1. CN$_2$Ti$_2$V in C2/m, monoclinic: GGA-PBEsol shortest bond length from Ti to its first coordination sphere 2.081 Å, maximum first-shell bond length around titanium 2.117 Å
2. CrN$_2$Ti in P2/m, monoclinic: GGA-PBEsol shortest bond length from Ti to its first coordination sphere 2.015 Å, maximum first-shell bond length around titanium 2.146 Å
3. O$_9$Pb$_3$Ti$_2$Zr in Pm, monoclinic: GGA-PBEsol shortest bond length from Ti to its first coordination sphere 1.752 Å, maximum first-shell bond length around titanium 2.243 Å
4. ordered Zr$_{0.25}$Ti$_{0.75}$Si in Cc, monoclinic: GGA-PBE shortest bond length from Ti to its first coordination sphere 2.575 Å, maximum first-shell bond length around titanium 2.869 Å
5. O$_2$Ti(B): r²SCAN shortest bond length from Ti to its first coordination sphere 1.770 Å, maximum first-shell bond length around titanium 2.130 Å
6. O$_4$TiV in Pc, monoclinic: GGA-PBEsol shortest bond length from Ti to its first coordination sphere 1.853 Å, maximum first-shell bond length around titanium 2.112 Å
7. TiMoGe2Si2 in C2: GGA-PBEsol shortest bond length from Ti to its first coordination sphere 2.573 Å, maximum first-shell bond length around titanium 3.237 Å
8. ordered Zr$_{0.5}$Ti$_{0.5}$Se$_2$ in P2/m, monoclinic: r2SCAN+D3(BJ) shortest bond length from Ti to its first coordination sphere 2.575 Å, maximum first-shell bond length around titanium 2.576 Å
9. ordered Hf$_{0.75}$Ti$_{0.25}$Te$_2$ in P2/m, monoclinic: PBE+D3(BJ) shortest bond length from Ti to its first coordination sphere 2.782 Å, maximum first-shell bond length around titanium 2.789 Å
10. PdPtSi$_4$Ti$_2$ in Pm, monoclinic: r²SCAN shortest bond length from Ti to its first coordination sphere 2.430 Å, maximum first-shell bond length around titanium 2.869 Å
11. PtSi$_4$Ti$_3$ in Pm, monoclinic: GGA-PBEsol shortest bond length from Ti to its first coordination sphere 2.491 Å, maximum first-shell bond length around titanium 2.746 Å
12. N$_5$NbTi$_2$Zr$_2$ in C2/m, monoclinic: r²SCAN shortest bond length from Ti to its first coordination sphere 2.120 Å, maximum first-shell bond length around titanium 2.250 Å
13. S$_5$Sn$_2$Te$_3$Ti$_2$ in Pm, monoclinic: PBE+D3(BJ) shortest bond length from Ti to its first coordination sphere 2.364 Å, maximum first-shell bond length around titanium 2.477 Å
14. HfSi$_8$Ta$_2$Ti in Pm, monoclinic: r²SCAN shortest bond length from Ti to its first coordination sphere 2.574 Å, maximum first-shell bond length around titanium 2.842 Å
15. Mo$_2$Te$_8$TiW in Pm, monoclinic: PBE+D3(BJ) shortest bond length from Ti to its first coordination sphere 2.717 Å, maximum first-shell bond length around titanium 2.942 Å
16. S$_4$Se$_4$Sn$_3$Ti in Cm, monoclinic: r²SCAN shortest bond length from Ti to its first coordination sphere 2.395 Å, maximum first-shell bond length around titanium 2.678 Å
17. Mo$_4$TaTi in P2/m, monoclinic: r²SCAN shortest bond length from Ti to its first coordination sphere 2.730 Å, maximum first-shell bond length around titanium 3.146 Å
18. HfO$_8$Ti$_2$Zr in Cm, monoclinic: r²SCAN shortest bond length from Ti to its first coordination sphere 1.749 Å, maximum first-shell bond length around titanium 2.031 Å
19. TiReS2Se2 in Pm, no. 6: PBE+D3(BJ) shortest bond length from Ti to its first coordination sphere 2.379 Å, maximum first-shell bond length around titanium 2.562 Å
20. MoNbSi$_6$Ti in P2, monoclinic: r²SCAN shortest bond length from Ti to its first coordination sphere 2.560 Å, maximum first-shell bond length around titanium 2.822 Å
21. N$_5$Nb$_2$TaTi$_2$ in C2/m, monoclinic: GGA-PBEsol shortest bond length from Ti to its first coordination sphere 2.109 Å, maximum first-shell bond length around titanium 2.149 Å
22. C$_4$Hf$_2$MoTi in C2/m, monoclinic: r²SCAN shortest bond length from Ti to its first coordination sphere 2.205 Å, maximum first-shell bond length around titanium 2.207 Å
23. BaO$_6$SrTi$_2$ in Pm, monoclinic: GGA-PBE shortest bond length from Ti to its first coordination sphere 1.847 Å, maximum first-shell bond length around titanium 2.235 Å
24. Ti2TaNbW4 in P2/m: GGA-PBEsol shortest bond length from Ti to its first coordination sphere 2.742 Å, maximum first-shell bond length around titanium 2.770 Å
25. ordered Hf$_{0.125}$Ti$_{0.875}$Si in Pm, monoclinic: GGA-PBEsol shortest bond length from Ti to its first coordination sphere 2.532 Å, maximum first-shell bond length around titanium 2.787 Å
26. HfZr3Ti2N6 in Cm: GGA-PBEsol shortest bond length from Ti to its first coordination sphere 2.113 Å, maximum first-shell bond length around titanium 2.246 Å
27. NaO$_6$Si$_2$Ti in C2/c, monoclinic: GGA-PBE shortest bond length from Ti to its first coordination sphere 1.994 Å, maximum first-shell bond length around titanium 2.128 Å
28. CHfNTi in Cm, monoclinic: GGA-PBEsol shortest bond length from Ti to its first coordination sphere 2.121 Å, maximum first-shell bond length around titanium 2.251 Å
29. ZrTiO4 in C2/m: GGA-PBE shortest bond length from Ti to its first coordination sphere 1.940 Å, maximum first-shell bond length around titanium 2.004 Å
30. BaCaTi2O6 in Pm: GGA-PBEsol shortest bond length from Ti to its first coordination sphere 1.855 Å, maximum first-shell bond length around titanium 2.111 Å
31. SrTiO3 in Amm2, +1.6% uniaxial strain along [100]: GGA-PBEsol (remark: doubtful: the cell may not be fully relaxed) shortest bond length from Ti to its first coordination sphere 1.911 Å, maximum first-shell bond length around titanium 1.978 Å
32. PtSi$_2$Ti in P2$_1$/m, monoclinic: GGA-PBEsol shortest bond length from Ti to its first coordination sphere 2.522 Å, maximum first-shell bond length around titanium 2.973 Å